First-principles data

PET-MAD-S 1.6 (machine-learned potential) gives TiPtSi₂ (Pmn2₁, no. 31) (+3% biaxial strain in the (001) plane) an energy relative to the unstrained cell of 19.79 meV/atom and a mean in-plane stress, positive in tension of 6.449 GPa. EAM (force field) gives L12 AuCu₃ (+0.8% biaxial strain in the (001) plane) an energy relative to the unstrained cell of 0.770 meV/atom and a mean in-plane stress, positive in tension of 1.155 GPa. r²SCAN gives SnSiO4 (Cc) (+2.4% uniaxial strain along [010]) an energy relative to the unstrained cell of 0.678 meV/atom and a uniaxial stress, positive in tension of 0.968 GPa. MACE-MPA-0 (machine-learned potential) predicts that cubic K2ReBr6 (Fm-3m) (+1% biaxial strain in the (111) plane) (remark: not the ground state) has an energy relative to the unstrained cell of 0.394 meV/atom and a mean in-plane stress, positive in tension of 0.179 GPa. SevenNet-l3i5 (machine-learned potential) predicts that LaLuAl2O6 (I-42m) (+1% biaxial strain in the (001) plane) has an energy relative to the unstrained cell of 1.820 meV/atom and a mean in-plane stress, positive in tension of 2.717 GPa. PET-MAD-S 1.6+D3(BJ) (machine-learned potential) predicts that Na₃Li₃Cl₄I₂ (P2/m, no. 10) (-1.5% biaxial strain in the (100) plane) has an energy relative to the unstrained cell of 1.746 meV/atom and a mean in-plane stress, positive in tension of -0.871 GPa. PBE gives spinel cobaltosic oxide (+0.75% uniaxial strain along [001]) (remark: doubtful) an energy relative to the unstrained cell of 0.077 meV/atom and a uniaxial stress, positive in tension of 0.657 GPa. GFN1-xTB (tight binding) predicts that RuCo2NiSi8 (Pmmm) (+1.5% biaxial strain in the (001) plane, other dimensions held) has an energy relative to the unstrained cell of 6.264 meV/atom and a mean in-plane stress, positive in tension of 4.336 GPa. PW91 predicts that Mg₂Zn₄SSe₅ (P3m1, no. 156) (+1.6% biaxial strain in the (0001) plane) has an energy relative to the unstrained cell of 3.636 meV/atom and a mean in-plane stress, positive in tension of 1.581 GPa. r²SCAN predicts that FeNbSe₄ (Cm, no. 8) (-1% biaxial strain in the (100) plane) (remark: doubtful: it includes the strain energy of another functional's geometry) has an energy relative to the unstrained cell of 8.860 meV/atom. rev-vdW-DF2 predicts that Hg₃In₂S₆ (P3m1, no. 156) (+1% uniaxial strain along [11-20]) has an energy relative to the unstrained cell of 0.226 meV/atom and a uniaxial stress, positive in tension of 0.274 GPa. r²SCAN predicts that ordered In₀.₆Al₀.₄As (Cm, no. 8) (-0.75% biaxial strain in the (001) plane) has an energy relative to the unstrained cell of 1.070 meV/atom and a mean in-plane stress, positive in tension of -0.860 GPa.